First-principles data

Q: What does PET-OMat-S (machine-learned potential) give for titanium orthosilicate (TiSiO4) (space group I-4m2) (+2.4% uniaxial deformation along [110])?
A: The volume per atom is 10.4 Å³/atom.

Task: estimate the PBE result for BAl2As3 (space group I-4m2).
Answer: volume per atom 20.2 Å³/atom